Simulation summary

With PBEsol, we obtain for Sr3CaGa2 (space group P4/mmm) an elastic stiffness c33 of 29.24 GPa, an elastic stiffness c44 of 20.00 GPa, an unscreened plasma energy averaged over polarisation directions of 3.402 eV, a Drude ħω_p (ab-plane component) of 3.798 eV, a free-carrier plasma energy in the c direction of 2.423 eV and a direction-averaged ρλ of 21.23 10⁻¹⁶ Ω m². With LDA (VWN), we obtain for NbTa₂Si₂ (space group #127) a density of states N(E) averaged over approximately E_F ± 0.4 eV of 0.565 states/eV per atom. With TM, we obtain for SnHfCd₂O₆ (space group #146) (+3% (0001) biaxial strain) a computed energy gap of 1.7 eV. Calculations on MnPd₂Hf (space group #139) with PBEsol yield a v_t (polycrystal) of 2.409 km s⁻¹ and a θ_D from the mean sound velocity of 322.5 K. Calculations on InTiHf₃ (space group #44) with PBEsol yield a computed energy gap of 0.0 eV. With GFN1-xTB (tight binding), we obtain for TiSi₃C₄ (space group #156) (uniaxially strained by +2.4% along [0001]) a computed energy gap of 0.4 eV. With r2SCAN, we obtain for TaAl2F8 (space group C2/m) (remark: doubtful: it includes the strain energy of another functional's geometry) an enthalpy of formation of -2.9 eV atom⁻¹. Calculations on SnZr₂ (space group #139) with HSE06 yield a computed energy gap of 0.0 eV. With PBEsol, we obtain for ordered Hf₀.₅Zr₀.₅Mn₂ (space group #216) (uniaxially strained by -0.5% along [110]) a calculated density of 9.886 g/cm3, an average nearest-neighbor distance ⟨d_NN⟩ of 2.573 Å, a distance from zirconium to the closest atom in its first coordination shell of 2.854 Å, a longest Zr bond length in the first coordination shell of 2.993 Å and an average transverse strain of 0.191 %. With r2SCAN, we obtain for Zn₃Cd₂S₂Se₃ (space group #44) a static dielectric constant ε_0 of 10. With LDA, we obtain for ordered Sn₂.₅Si₀.₅Pb₂ (space group #160) a density of states N(E) averaged over approximately E_F ± 0.2 eV of 0.130 states/eV per atom. With PBEsol, we obtain for BGe₂P (space group #122) an elastic stiffness c33 of 188.4 GPa, an elastic stiffness c44 of 98.39 GPa, a highest zone-center phonon frequency of the computed cell of 669.5 cm-1, a ν_VRH of 0.193, an empirical-model Hv of 12.45 GPa and a polycrystalline longitudinal sound velocity of 6.816 km s⁻¹.